Relaxed structures from a DFT study of interstitial O near the interface of SiO2 on the polar faces of 4H-SiC

They can include metastable forms and reference structures, such as a clean host or a free molecule. Learned potentials proposed many of the starting structures, and made any amorphous part.

A periodic cell (C91H8O64Si120, charge -2), relaxed in r2SCAN:
283
Lattice="11.0972 0 0 -0.4268 11.089 0 -0.8096 0.6209 25.9901" pbc="T T T"
C 4.067 4.626 0.485
C 4.948 1.619 0.626
C 3.169 7.624 0.613
C 7.961 1.043 0.731
C 1.887 2.38 0.748
C 0.973 5.299 0.72
C 6.159 6.862 0.692
C 8.282 9.026 0.706
C 2.321 10.562 0.747
C 10.854 0.109 0.763
C 10.011 3.052 0.779
C 7.034 3.891 0.773
C 9.187 6.069 0.801
C 0.185 8.29 0.795
C 5.305 9.812 0.774
Si 3.633 2.889 1.217
Si 2.756 5.849 1.159
Si 6.598 2.175 1.348
Si 5.738 5.129 1.289
Si 4.876 8.084 1.327
Si 1.898 8.82 1.336
Si 7.033 10.322 1.266
Si 1.462 0.661 1.376
Si 0.606 3.578 1.378
Si 8.738 4.321 1.385
Si -0.223 6.586 1.429
Si 7.855 7.321 1.35
Si 9.987 9.499 1.381
Si 4.037 11.04 1.358
Si 9.634 1.365 1.49
C 3.619 2.901 3.147
C 2.748 5.849 3.113
C 6.59 2.158 3.229
C 5.723 5.119 3.185
C 7.872 7.325 3.227
C 4.873 8.078 3.207
C 1.903 8.812 3.222
C 7.03 10.318 3.184
C 4.032 11.041 3.233
C 1.467 0.674 3.252
C 9.598 1.393 3.321
C 0.615 3.614 3.252
C 8.732 4.365 3.253
C -0.225 6.579 3.279
C 9.998 9.527 3.256
Si 5.304 3.395 3.841
Si 2.338 4.132 3.816
Si 4.443 6.349 3.823
Si 6.585 8.578 3.837
Si 6.166 0.436 3.863
Si 3.182 1.185 3.857
Si 0.207 1.902 3.919
Si 8.295 2.641 3.888
Si 10.442 4.852 3.89
Si 7.432 5.602 3.854
Si 1.493 7.08 3.85
Si 9.577 7.811 3.891
Si 3.602 9.313 3.867
Si 0.617 10.033 3.884
Si 8.721 10.757 3.9
C 6.16 0.43 5.749
C 5.304 3.398 5.734
C 2.336 4.142 5.723
C 7.432 5.611 5.738
C 4.444 6.359 5.722
C 1.485 7.089 5.742
C 6.578 8.578 5.731
C 3.177 1.187 5.753
C 0.194 1.91 5.786
C 8.29 2.646 5.759
C 10.435 4.866 5.762
C 9.574 7.821 5.767
C 3.598 9.317 5.757
C 0.615 10.042 5.772
C 8.715 10.766 5.774
Si 1.475 0.682 6.412
Si 9.571 1.41 6.389
Si 6.576 2.155 6.379
Si 3.603 2.911 6.391
Si 0.631 3.645 6.384
Si 8.718 4.378 6.375
Si 5.719 5.13 6.368
Si 2.754 5.863 6.391
Si -0.225 6.596 6.381
Si 7.852 7.343 6.373
Si 4.873 8.082 6.387
Si 1.9 8.813 6.406
Si 10.002 9.545 6.41
Si 7.003 10.29 6.404
Si 4.027 11.039 6.403
C 9.564 1.413 8.247
C 6.567 2.152 8.246
C 0.631 3.654 8.25
C 8.716 4.383 8.237
C 5.712 5.141 8.241
C -0.224 6.61 8.247
C 7.844 7.356 8.24
C 1.468 0.69 8.289
C 3.599 2.913 8.276
C 2.747 5.872 8.28
C 4.869 8.086 8.276
C 1.897 8.819 8.29
C 10.001 9.556 8.283
C 6.997 10.296 8.284
C 4.019 11.04 8.29
Si 6.975 3.886 8.842
Si 9.149 6.141 8.836
Si 7.857 0.938 8.914
Si 4.867 1.676 8.942
Si 1.893 2.424 8.931
Si 10.023 3.132 8.852
Si 4.018 4.64 8.93
Si 1.041 5.374 8.923
Si 6.145 6.86 8.919
Si 0.191 8.328 8.932
Si 8.286 9.07 8.92
Si -0.677 11.29 8.92
Si 3.174 7.594 8.96
Si 5.29 9.804 8.951
Si 2.315 10.545 8.95
C 10.026 3.126 10.697
C 6.96 3.884 10.681
C 9.145 6.154 10.671
C 7.853 0.943 10.797
C 4.859 1.683 10.84
C 1.885 2.44 10.817
C 4.017 4.652 10.822
C 1.037 5.378 10.812
C 6.141 6.869 10.813
C 0.187 8.332 10.816
C 8.285 9.073 10.803
C 5.285 9.809 10.848
C 2.302 10.553 10.832
C -0.689 11.307 10.794
C 3.174 7.603 10.869
Si 8.711 4.388 11.103
Si 1.442 0.714 11.448
Si 6.586 2.187 11.433
Si 5.746 5.129 11.423
Si -0.269 6.593 11.417
Si 7.865 7.329 11.411
Si 10.004 9.582 11.426
Si 9.554 1.453 11.452
Si 3.582 2.937 11.481
Si 0.581 3.657 11.46
Si 2.74 5.876 11.504
Si 1.885 8.836 11.517
Si 7.001 10.305 11.454
Si 3.997 11.037 11.523
Si 4.873 8.101 11.559
C 8.71 4.378 12.82
C 1.428 0.74 13.291
C 6.605 2.196 13.333
C 5.783 5.116 13.3
C -0.301 6.567 13.29
C 7.887 7.303 13.296
C 10 9.608 13.291
C 7.002 10.301 13.327
C 9.531 1.482 13.367
C 3.565 2.976 13.395
C 0.535 3.669 13.36
C 2.747 5.879 13.404
C 1.843 8.834 13.4
C 3.986 11.045 13.399
C 4.896 8.093 13.522
Si 10.18 4.822 13.84
Si 7.611 5.465 13.813
Si 9.593 7.846 13.84
Si 6.131 0.452 13.935
Si 3.123 1.239 13.935
Si 8.337 2.9 13.858
Si 5.334 3.411 13.915
Si 0.601 10.121 13.942
Si 8.704 10.829 13.935
Si 2.213 4.192 14.017
Si 1.4 7.092 14.017
Si 6.646 8.555 13.991
Si 0.139 1.944 14.076
Si 4.503 6.322 14.052
Si 3.478 9.232 14.361
C 8.698 4.425 15.136
H 1.004 6.94 15.423
O 3.144 7.867 15.498
O 9.558 7.967 15.472
O 6.161 0.441 15.553
O 2.876 1.35 15.564
O 0.066 1.952 15.636
O 5.55 3.443 15.552
O 2.028 4.349 15.649
O 4.817 5.943 15.648
O 7.01 8.574 15.623
O 0.754 10.282 15.583
O 8.721 10.543 15.567
O 3.336 10.124 15.848
Si 8.516 9.031 16.126
H 8.695 4.438 16.222
Si 2.047 11.032 16.27
Si 5.19 4.653 16.55
H -0.513 1.612 16.907
Si 6.296 0.655 17.122
Si 3.047 7.802 17.123
Si 2.413 4.745 17.157
O 7.542 1.655 17.324
O 3.91 4.178 17.43
O 2.467 6.322 17.43
O 6.284 4.991 17.692
O 4.535 8.048 17.728
O 8.831 8.921 17.69
O 4.975 1.379 17.756
O 10.172 1.407 17.847
O 6.083 10.281 17.825
O 1.812 11.182 17.871
O 2.031 8.677 18.08
Si 8.788 2.013 18.293
O 1.493 4.11 18.329
O 8.855 3.653 18.441
Si 5.629 8.893 18.538
O 9.047 6.374 18.673
O 6.85 7.88 18.879
Si 8.465 7.882 18.865
Si 1.65 9.983 18.959
Si 4.626 2.006 19.206
Si 5.956 4.807 19.296
Si 8.808 4.937 19.411
O 3.068 2.333 19.477
O 5.533 3.274 19.588
O 0.159 9.927 19.598
O 8.295 1.372 19.725
Si 1.902 3.405 19.724
H 4.929 5.733 19.77
O 5.051 9.295 19.992
O 7.342 5.051 20.102
O 9.091 8.506 20.218
O 5.04 0.859 20.263
O 0.572 2.718 20.349
O 2.636 10.198 20.259
O 9.91 4.721 20.581
Si -0.944 9.61 20.738
Si 4.187 10.455 20.678
O 2.403 4.488 20.876
Si 8.718 1.066 21.233
Si -0.495 3.459 21.326
O 9.323 10.896 21.278
O 1.082 6.594 21.748
O 9.499 2.385 21.787
O -0.173 8.946 22.011
O 7.382 0.809 22.155
Si 1.651 5.128 22.162
O 4.637 10.439 22.244
O 0.397 4.133 22.533
Si 0.235 7.572 22.718
Si 5.657 11.434 23.029
O 9.987 6.767 23.184
O 2.549 5.397 23.492
O 5.182 1.486 23.722
O 1.178 7.872 24.014
O 8.818 4.463 24.101
O 4.234 3.682 24.241
O 9.751 2.032 24.341
O 5.084 6.002 24.293
O 3.943 8.194 24.266
O 6.678 8.26 24.276
O 2.369 10.112 24.321
O 8.737 10.359 24.341
O 0.006 11.266 24.324
O 2.636 1.596 24.36
O 6.204 10.69 24.351
Si 9.595 5.873 24.462
Si 3.71 5.142 24.592
Si 4.12 2.17 24.716
Si 5.323 7.52 24.816
Si 2.442 8.557 24.752
Si 7.337 9.67 24.848
Si 1.506 11.331 24.895
Si 9.639 11.627 24.892
Si 8.781 3.128 25.047
O 7.41 2.169 25.319
O -0.092 5.659 25.28
O 8.56 6.775 25.34
H 0.989 3.011 25.643
H 6.254 4.497 25.67
H -0.649 8.868 25.689
H 4.462 10.446 25.671

A periodic cell (C91H8O64Si120, charge -2), relaxed in r2SCAN:
283
Lattice="11.0972 0 0 -0.4268 11.089 0 -0.8096 0.6209 25.9901" pbc="T T T"
C 4.059 4.642 0.5
C 4.929 1.64 0.644
C 3.167 7.631 0.623
C 7.96 1.052 0.731
C 0.968 5.307 0.722
C 6.158 6.87 0.696
C 8.283 9.025 0.715
C 10.85 0.114 0.763
C 1.883 2.388 0.756
C 10.012 3.056 0.784
C 7.03 3.895 0.774
C 9.182 6.069 0.811
C 0.183 8.293 0.802
C 5.299 9.819 0.782
C 2.315 10.567 0.756
Si 3.626 2.904 1.223
Si 2.752 5.86 1.159
Si 6.591 2.179 1.34
Si 5.734 5.136 1.282
Si 7.853 7.323 1.349
Si 4.873 8.089 1.323
Si 1.896 8.823 1.335
Si 7.033 10.325 1.251
Si 1.457 0.665 1.372
Si 0.603 3.584 1.375
Si 8.736 4.32 1.382
Si -0.227 6.589 1.429
Si 9.984 9.502 1.375
Si 4.031 11.049 1.354
Si 9.633 1.369 1.485
C 2.748 5.845 3.121
C 6.591 2.154 3.231
C 3.617 2.901 3.158
C 5.726 5.114 3.189
C 7.873 7.319 3.233
C 4.876 8.074 3.212
C 1.904 8.808 3.228
C 7.032 10.315 3.183
C 4.033 11.038 3.237
C 1.467 0.671 3.256
C 9.6 1.389 3.324
C 0.617 3.611 3.257
C 8.733 4.358 3.257
C -0.223 6.574 3.284
C 10.001 9.523 3.258
Si 5.307 3.389 3.836
Si 2.339 4.128 3.816
Si 7.435 5.595 3.849
Si 4.446 6.343 3.818
Si 1.496 7.074 3.846
Si 6.589 8.574 3.829
Si 6.17 0.43 3.854
Si 3.183 1.181 3.851
Si 0.208 1.897 3.914
Si 8.296 2.633 3.883
Si 10.443 4.845 3.885
Si 9.58 7.805 3.884
Si 3.605 9.309 3.859
Si 0.618 10.028 3.876
Si 8.723 10.752 3.891
C 6.168 0.417 5.747
C 5.31 3.381 5.738
C 2.341 4.126 5.729
C 7.439 5.595 5.74
C 4.452 6.343 5.723
C 1.492 7.073 5.742
C 6.588 8.565 5.73
C 3.183 1.173 5.755
C 0.199 1.897 5.788
C 8.294 2.631 5.763
C 10.441 4.849 5.763
C 9.583 7.806 5.766
C 3.606 9.304 5.755
C 0.621 10.029 5.77
C 8.722 10.754 5.772
Si 1.481 0.668 6.402
Si 9.576 1.395 6.383
Si 6.583 2.137 6.375
Si 3.611 2.893 6.385
Si 0.638 3.629 6.379
Si 8.725 4.36 6.369
Si 5.726 5.111 6.36
Si 2.761 5.844 6.381
Si -0.218 6.578 6.37
Si 7.862 7.326 6.361
Si 4.883 8.067 6.371
Si 1.907 8.798 6.389
Si 10.009 9.531 6.396
Si 7.012 10.277 6.393
Si 4.036 11.026 6.39
C 8.729 4.357 8.241
C 5.723 5.111 8.241
C -0.213 6.581 8.242
C 7.859 7.33 8.233
C 1.479 0.669 8.287
C 9.574 1.391 8.25
C 6.577 2.126 8.255
C 3.612 2.885 8.281
C 0.642 3.629 8.253
C 2.759 5.841 8.276
C 4.885 8.064 8.263
C 1.908 8.796 8.276
C 10.009 9.534 8.275
C 7.01 10.278 8.281
C 4.034 11.021 8.284
Si 6.99 3.857 8.839
Si 9.161 6.113 8.828
Si 7.871 0.916 8.916
Si 4.879 1.651 8.947
Si 1.908 2.402 8.926
Si 10.037 3.106 8.851
Si 4.031 4.607 8.925
Si 1.053 5.346 8.915
Si 6.161 6.83 8.894
Si 3.188 7.564 8.924
Si 0.198 8.3 8.903
Si 8.293 9.044 8.903
Si 5.305 9.783 8.931
Si 2.333 10.522 8.921
Si -0.666 11.266 8.907
C 10.047 3.093 10.705
C 6.982 3.846 10.684
C 9.162 6.117 10.671
C 7.872 0.918 10.815
C 1.903 2.409 10.822
C 4.034 4.605 10.828
C 1.054 5.342 10.818
C 6.162 6.826 10.785
C 3.194 7.564 10.824
C 0.196 8.293 10.786
C 8.291 9.041 10.789
C 5.304 9.78 10.834
C 2.33 10.522 10.803
C -0.671 11.272 10.788
C 4.874 1.649 10.871
Si 8.729 4.352 11.108
Si 1.471 0.674 11.41
Si 5.768 5.088 11.401
Si -0.255 6.558 11.405
Si 7.879 7.294 11.393
Si 1.9 8.797 11.432
Si 10.01 9.54 11.393
Si 7.017 10.276 11.45
Si 9.579 1.421 11.455
Si 6.603 2.16 11.457
Si 3.589 2.897 11.52
Si 0.6 3.622 11.462
Si 2.767 5.842 11.477
Si 4.898 8.054 11.488
Si 4.02 10.999 11.509
C 8.735 4.335 12.828
C 1.472 0.675 13.247
C 10.013 9.55 13.246
C 5.812 5.069 13.27
C -0.281 6.528 13.296
C 7.898 7.261 13.277
C 1.885 8.796 13.295
C 7.02 10.272 13.327
C 9.572 1.444 13.408
C 6.617 2.171 13.369
C 0.556 3.625 13.395
C 2.787 5.86 13.378
C 4.918 8.044 13.427
C 4.021 10.985 13.432
C 3.563 2.917 13.475
Si 7.63 5.428 13.81
Si 9.597 7.808 13.838
Si 8.351 2.872 13.889
Si 10.191 4.786 13.859
Si 1.423 7.078 13.917
Si 0.614 10.045 13.873
Si 8.731 10.767 13.934
Si 6.182 0.43 13.998
Si 3.14 1.14 14.007
Si 0.212 1.869 13.981
Si 5.337 3.395 13.961
Si 4.568 6.283 13.972
Si 6.664 8.52 13.973
Si 2.221 4.206 14.073
Si 3.557 9.218 14.078
C 8.713 4.397 15.153
H 1.252 7.173 15.36
O 9.543 7.921 15.459
O 0.638 10.205 15.493
O 6.16 0.469 15.601
O 2.889 1.017 15.621
O 0.373 1.667 15.602
O 5.502 3.565 15.576
O 4.863 6.106 15.583
O 7.001 8.542 15.592
O 8.749 10.487 15.553
O 1.898 4.556 15.659
O 3.344 8.96 15.679
Si 8.5 8.982 16.137
Si 1.427 0.545 16.24
H 8.696 4.417 16.24
Si 5.163 4.811 16.562
Si 2.361 5.199 17.11
O 2.502 6.807 17.081
Si 6.438 0.773 17.179
O 7.829 1.622 17.226
Si 3.084 8.337 17.201
O 3.796 4.52 17.346
O 6.231 5.025 17.731
O 8.806 8.888 17.68
O 5.3 1.666 17.819
O 6.224 10.39 17.843
O 0.855 11.489 17.798
O 4.561 8.277 17.853
O 2.046 9.155 18.098
H -0.11 1.047 18.216
O 1.455 4.716 18.354
Si 8.739 2.067 18.492
O 8.879 3.705 18.508
O 10.104 1.301 18.566
O 8.868 6.413 18.748
Si 5.651 9.127 18.692
O 3.104 11.437 18.704
Si 8.443 7.966 18.959
O 6.842 8.093 19.086
Si 1.784 10.504 19.068
Si 4.319 1.838 19.172
O 2.841 2.627 19.209
Si 5.758 4.744 19.334
Si 8.645 4.981 19.495
O 5.16 3.312 19.585
Si 1.851 3.767 19.642
H 4.855 5.83 19.736
O 0.243 10.27 19.773
O 7.966 1.572 19.854
O 7.168 4.946 20.135
O 5.06 9.642 20.07
O 0.478 3.109 20.204
O 9.256 8.601 20.185
O 4.783 1.136 20.614
O 2.51 10.137 20.641
O 9.7 4.886 20.723
Si -0.9 9.8 20.766
Si 4.033 10.643 20.828
O 2.405 4.697 20.896
Si 8.626 1.183 21.275
Si -0.561 3.637 21.319
O 9.178 10.979 21.262
O 9.535 2.457 21.755
O 1.031 6.744 21.774
O -0.262 9.105 22.116
Si 1.617 5.284 22.174
O 7.388 0.944 22.316
O 4.64 10.491 22.369
O 0.369 4.269 22.53
Si 0.174 7.71 22.741
Si 5.644 11.5 23.102
O 9.953 6.849 23.216
O 2.512 5.532 23.522
O 5.203 1.547 23.849
O 8.825 4.482 24.109
O 1.114 7.952 24.064
O 4.118 3.714 24.235
O 9.768 2.043 24.339
O 5.085 6 24.315
O 3.921 8.176 24.278
O 6.667 8.277 24.279
O 0.003 11.25 24.338
O 2.601 1.616 24.384
O 2.406 10.138 24.355
O 8.737 10.356 24.354
O 6.204 10.73 24.428
Si 9.593 5.903 24.455
Si 3.672 5.191 24.588
Si 4.073 2.211 24.736
Si 5.316 7.529 24.81
Si 2.429 8.575 24.752
Si 7.328 9.684 24.85
Si 1.502 11.335 24.896
Si 9.634 11.63 24.88
Si 8.793 3.138 25.038
O 7.433 2.175 25.33
O -0.1 5.669 25.287
O 8.548 6.78 25.356
H 0.991 3.018 25.651
H 6.249 4.501 25.67
H -0.647 8.867 25.697
H 4.456 10.452 25.679

A periodic cell (C91H8O64Si120, charge -2), relaxed in r2SCAN:
283
Lattice="11.0972 0 0 -0.4268 11.089 0 -0.8096 0.6209 25.9901" pbc="T T T"
C 4.064 4.626 0.5
C 4.935 1.625 0.64
C 3.176 7.62 0.628
C 7.962 1.036 0.733
C 0.972 5.294 0.722
C 6.158 6.857 0.698
C 8.273 9.023 0.692
C 10.851 0.105 0.764
C 1.885 2.377 0.752
C 10.011 3.048 0.786
C 7.034 3.884 0.774
C 9.184 6.061 0.812
C 0.183 8.284 0.795
C 5.304 9.811 0.776
C 2.319 10.555 0.75
Si 3.628 2.89 1.224
Si 2.756 5.847 1.162
Si 6.595 2.168 1.342
Si 5.738 5.125 1.289
Si 7.853 7.318 1.344
Si 4.879 8.081 1.328
Si 1.897 8.813 1.335
Si 7.034 10.316 1.262
Si 1.46 0.655 1.372
Si 0.605 3.574 1.379
Si 8.737 4.313 1.388
Si -0.225 6.58 1.428
Si 9.98 9.494 1.369
Si 4.034 11.038 1.354
Si 9.634 1.359 1.491
C 2.749 5.84 3.118
C 6.593 2.149 3.229
C 3.618 2.895 3.155
C 5.727 5.109 3.189
C 7.875 7.317 3.227
C 4.877 8.07 3.211
C 1.903 8.803 3.224
C 7.033 10.31 3.184
C 4.033 11.033 3.234
C 1.467 0.666 3.253
C 9.601 1.385 3.325
C 0.617 3.606 3.257
C 8.734 4.354 3.259
C -0.222 6.57 3.281
C 9.998 9.518 3.252
Si 5.307 3.384 3.838
Si 2.339 4.123 3.817
Si 4.446 6.339 3.819
Si 1.496 7.071 3.847
Si 6.59 8.57 3.832
Si 6.169 0.427 3.856
Si 3.183 1.177 3.852
Si 0.209 1.894 3.918
Si 8.296 2.631 3.887
Si 10.444 4.843 3.889
Si 7.436 5.593 3.851
Si 9.581 7.802 3.885
Si 3.604 9.305 3.86
Si 0.616 10.025 3.876
Si 8.724 10.749 3.895
C 6.166 0.418 5.746
C 5.308 3.381 5.735
C 2.339 4.127 5.727
C 7.438 5.598 5.739
C 4.448 6.344 5.72
C 1.49 7.076 5.74
C 6.586 8.567 5.729
C 3.18 1.175 5.752
C 0.197 1.9 5.79
C 8.293 2.633 5.764
C 10.44 4.852 5.764
C 9.582 7.809 5.764
C 3.602 9.306 5.751
C 0.617 10.032 5.767
C 8.721 10.756 5.772
Si 1.477 0.672 6.406
Si 9.575 1.398 6.388
Si 6.581 2.139 6.378
Si 3.608 2.895 6.387
Si 0.636 3.632 6.386
Si 8.725 4.364 6.373
Si 5.724 5.112 6.359
Si 2.757 5.846 6.384
Si -0.219 6.582 6.375
Si 7.862 7.33 6.363
Si 4.879 8.07 6.369
Si 1.902 8.801 6.391
Si 10.007 9.534 6.402
Si 7.011 10.28 6.395
Si 4.032 11.029 6.39
C 8.727 4.365 8.241
C 5.719 5.117 8.233
C -0.217 6.59 8.244
C 7.858 7.34 8.231
C 1.473 0.678 8.289
C 9.572 1.399 8.254
C 6.576 2.134 8.253
C 3.606 2.893 8.279
C 0.638 3.637 8.259
C 2.75 5.848 8.276
C 4.878 8.072 8.255
C 1.898 8.805 8.274
C 10.006 9.543 8.279
C 7.009 10.287 8.278
C 4.028 11.028 8.279
Si 6.988 3.867 8.837
Si 9.159 6.122 8.833
Si 7.87 0.925 8.921
Si 4.876 1.66 8.943
Si 1.903 2.41 8.934
Si 10.033 3.113 8.861
Si 4.025 4.617 8.922
Si 1.043 5.357 8.928
Si 6.157 6.839 8.885
Si 3.179 7.574 8.92
Si 0.19 8.309 8.916
Si 8.291 9.056 8.911
Si 5.303 9.792 8.924
Si 2.324 10.53 8.922
Si -0.671 11.274 8.919
C 10.043 3.104 10.715
C 6.98 3.863 10.678
C 9.158 6.13 10.671
C 7.872 0.934 10.819
C 1.899 2.422 10.833
C 4.026 4.622 10.82
C 1.035 5.359 10.835
C 6.156 6.841 10.762
C 3.178 7.578 10.813
C 0.182 8.308 10.8
C 8.287 9.059 10.794
C 5.302 9.794 10.815
C 2.318 10.534 10.801
C -0.677 11.286 10.8
C 4.872 1.663 10.859
Si 8.727 4.368 11.114
Si 1.462 0.685 11.424
Si 5.764 5.109 11.387
Si -0.277 6.582 11.443
Si 7.872 7.309 11.388
Si 1.887 8.81 11.438
Si 10 9.556 11.426
Si 9.578 1.434 11.477
Si 6.602 2.178 11.45
Si 3.594 2.914 11.512
Si 0.592 3.633 11.48
Si 2.752 5.858 11.473
Si 4.89 8.066 11.46
Si 7.011 10.293 11.459
Si 4.016 11.007 11.484
C 8.735 4.356 12.834
C 5.806 5.097 13.249
C 7.881 7.278 13.245
C 1.469 0.689 13.27
C -0.318 6.571 13.347
C 1.872 8.811 13.304
C 10.003 9.583 13.278
C 7.004 10.295 13.332
C 9.574 1.462 13.442
C 6.616 2.197 13.354
C 0.553 3.638 13.427
C 2.769 5.875 13.37
C 4.903 8.057 13.366
C 4.013 10.991 13.385
C 3.578 2.935 13.465
Si 7.625 5.466 13.796
Si 8.346 2.894 13.888
Si 10.18 4.819 13.879
Si 4.552 6.313 13.929
Si 1.401 7.095 13.932
Si 9.524 7.868 13.938
Si 0.602 10.053 13.905
Si 6.157 0.455 13.974
Si 3.16 1.153 13.966
Si 0.217 1.877 14.017
Si 5.353 3.431 13.953
Si 6.645 8.522 13.954
Si 3.568 9.221 14.036
Si 8.709 10.778 13.989
Si 2.236 4.214 14.062
C 8.695 4.423 15.157
H 1.271 7.179 15.381
O 4.814 6.158 15.545
O 9.315 8.071 15.496
O 6.878 8.497 15.539
O 0.69 10.217 15.54
O 5.983 0.603 15.558
O 2.961 1.036 15.59
O 5.564 3.664 15.562
O 3.406 8.937 15.638
O 8.681 10.586 15.595
O 0.436 1.65 15.67
O 1.975 4.511 15.67
Si 1.55 0.538 16.248
H 8.667 4.466 16.243
Si 8.213 9.184 16.411
Si 5.209 4.913 16.533
H 10.256 1.599 17.05
Si 2.427 5.179 17.099
O 2.557 6.777 17.069
Si 3.256 8.266 17.14
Si 5.929 0.863 17.157
O 7.321 1.678 17.442
O 3.884 4.566 17.385
O 7.06 9.933 17.434
O 4.835 2.016 17.605
O 6.284 5.254 17.675
O 9.168 8.77 17.712
O 4.701 8.173 17.817
O 1.287 11.483 17.837
O 4.881 10.673 17.899
O 9.94 1.458 17.95
O 2.144 9.061 18.011
O 1.524 4.643 18.336
Si 8.527 2.057 18.42
Si 5.876 9.245 18.379
O 8.672 3.679 18.595
O 9.088 6.348 18.737
Si 8.557 7.897 18.906
O 6.951 7.964 18.927
Si 1.655 10.294 18.923
Si 4.54 2.416 19.133
O 2.939 2.595 19.344
Si 5.865 5.221 19.289
Si 8.687 5.009 19.527
Si 1.869 3.738 19.649
O 5.266 3.758 19.625
H 4.906 6.246 19.675
O 0.284 10.037 19.757
O 8.174 1.392 19.852
O 5.478 9.674 19.966
O 2.823 10.569 20.024
O 5.118 1.275 20.12
O 0.505 3.044 20.174
O 7.225 5.269 20.167
O 9.25 8.464 20.28
Si 4.405 10.791 20.41
O 9.711 4.783 20.764
Si -0.889 9.641 20.795
O 2.428 4.672 20.888
Si 8.743 1.086 21.308
Si -0.512 3.559 21.326
O 9.304 10.895 21.296
O 9.637 2.356 21.791
O 1.052 6.686 21.781
O -0.162 9.048 22.138
O 4.626 10.753 22.057
Si 1.648 5.233 22.184
O 7.461 0.93 22.31
O 0.427 4.19 22.526
Si 0.209 7.638 22.773
Si 5.658 11.513 23.019
O 9.97 6.805 23.218
O 2.536 5.492 23.523
O 5.235 1.528 23.839
O 8.823 4.459 24.104
O 1.152 7.877 24.086
O 4.141 3.687 24.232
O 5.089 5.98 24.318
O 3.946 8.178 24.273
O 6.698 8.219 24.291
O 2.389 10.104 24.332
O 8.702 10.384 24.341
O 6.129 10.608 24.283
O 0 11.234 24.339
O 2.628 1.579 24.368
O 9.79 2.045 24.352
Si 9.594 5.871 24.465
Si 3.689 5.16 24.602
Si 4.095 2.182 24.735
Si 5.329 7.505 24.816
Si 2.448 8.55 24.765
Si 7.307 9.667 24.82
Si 1.504 11.312 24.893
Si 9.634 11.626 24.888
Si 8.797 3.123 25.047
O 7.448 2.137 25.326
O -0.095 5.636 25.288
O 8.56 6.758 25.359
H 0.992 3.009 25.647
H 6.256 4.494 25.67
H -0.646 8.857 25.69
H 4.469 10.444 25.673
